Computed values

Compound, Space group, System, Functional, Remark, Result
"SiO₂(101) (α-cristobalite, 4.9 single silanols/nm²)", -, "band of the Zn-O stretch of O bonded to Hf and Zn (one mode per cell) at the reacting site after the step Zn-O-H* + Hf(NMe2)4 → Zn-O-Hf(NMe2)3* + HNMe2 (earlier: ZnMe2 binds at O-H and loses Me as CH4, then H2O replaces the grafted group's Me with OH, releasing CH4), 1.6 nm² surface cell", GGA-PBEsol, such values missed their lab check in r2SCAN+rVV10; the product may have lower forms, harmonic frequency 438 cm⁻¹
Mg on In's site near the interface of amorphous HfO2 on amorphous In3GaZn2O8, -, "1.1 Å into the amorphous In3GaZn2O8 from interface 2, at a site bonded to 6 O", HSE, one site in one model; this method missed its lab check, "isotropic O-17 hyperfine coupling constant of the atom with the largest spin density, charge state 0 -50.8 MHz"
tantalum diboride (TaB₂), P6/mmm, "Mn diffusing by the vacancy mechanism, on the Ta sublattice, in a pair with one Ta vacancy", r²SCAN, -, "Q_Bader(Mn), lowest-energy state 1.05 e; m_Mn, lowest-energy state 3.54 μ_B; relaxation volume in the lowest-energy state -5.7 Å³; d_min(Mn-B) in the lowest-energy configuration 2.41 angstrom; d_min(Mn-Ta) in the lowest-energy configuration 3.09 angstrom"
bare InAs(110), -, "etch step (*As)2(*AsH)InBr → the surface without it + InBr(g) (InBr leaving; once the site has reacted with 1 HBr), 1.57 nm² cell", r2SCAN+rVV10, -, ΔZPE for the step to the separated products -0.04 eV
CH₂CCHC_ads on rhodium (100), -, -, RPBE//rev-vdW-DF2, the same calculation in rev-vdW-DF2 missed its lab check, E_form using CH₄ gas and H₂ gas as references 5.23 eV
amorphous In-Ga-Zn oxide (In:Ga:Zn = 1:3:2), -, "O atom (bonded to 2 Ga and 2 Zn; 3.16 Å from the defect) at an O vacancy holding one H (charge +1; as H on metal; the missing O was bonded to 1 Ga and 3 Zn; nearest metals Zn at 1.9 Å, Zn at 1.9 Å, Ga at 2.4 Å, Zn at 3.0 Å and Ga at 3.4 Å)", LAK on r2SCAN geometries, such values missed their lab check; a learned potential made the glass, ¹⁷O quadrupolar coupling constant C_Q -2.50 MHz
"Mo/o-Hf₀.₅Zr₀.₅O₂/Mo stack in short circuit ((001)-oriented Pca2_1 film, (110)-oriented metal)", -, "8 cation planes thick, ordered alloy, bcc Mo strained to fit the film, abrupt single-domain model, polarization counted from cubic fluorite, with Zr in place of all the outermost cations at its top interface, polarized toward the top interface", PBEsol with a finer k-mesh on r2SCAN+rVV10 geometries, the same calculation in HSE06 missed its lab check, Schottky barrier for electrons ΦBn (P away from the contact) 1.42 eV; electron barrier height for polarization directed toward the interface 1.93 eV; hole injection barrier at the electrode from which the polarization points away 2.64 eV; hole injection barrier at the electrode to which the polarization points 2.12 eV
Si-terminated ZrSi₂(021) with subsurface interstitial N, -, "axes c < a < b, the most weakly bound atom of an adsorbed layer of 4.9 N atoms/nm² (3 per cell), with the others left on the surface, most stable site up to 2.58 Å deep", rev-vdW-DF2, -, height h of N above the top atoms of the bare surface -1.19 angstrom; nearest-neighbor N–Si distance 1.81 angstrom; nearest-neighbor N–Zr distance 2.16 angstrom; nearest-neighbor N–N distance between this atom and the rest of the layer 4.11 angstrom; net Bader charge of N -2.02 e